With B3LYP-D4/C-PCM, we obtain for the second transition state in the aqueous cleavage of the Si-F bond of Si(OSiH3)(OH)2-F (a cluster model of fluorinated SiO2) by water (3 further explicit waters, in pure water, associative path; at this point: H transfer) an internuclear distance of the scissile Si–F bond to the leaving group of 1.719 angstrom and a magnitude of the imaginary vibrational frequency of 385 1/cm.
Calculations on the pre-reaction complex of the gas-phase reaction MoOF₄ + Si(CH₃)(OSiH₃)₃ → MoO(CH₃)F₃ + SiF(OSiH₃)₃ (singlet; second reactant: a molecular model of a methyl; surface modeled: a low-k organosilicate) with ωB97X-D3(BJ) yield a r_Si–F (bond formed during the reaction) of 3.05 angstrom and a MBO(Si–F) for the bond formed during the reaction of 0.00.
Calculations on the transition state of the gas-phase reaction HF + SiCl(OSiH3)3 → HCl + SiF(OSiH3)3 (singlet path; second reactant: a molecular model of a chloride; surface modeled: silica) with ωB97X-D3(BJ) yield an incipient Si–F bond distance of 1.94 angstrom and a Mayer bond order of the forming Si-F bond of 0.55.
Calculations on the transition state for gas-phase ligand exchange between MoOF₄ and SiH₂Cl₂ to give MoOClF₃ and SiH₂ClF (on the singlet surface) with ωB97X-D3(BJ) yield an incipient Si–F bond distance of 1.78 angstrom and a Mayer bond order of the forming Si-F bond of 0.65.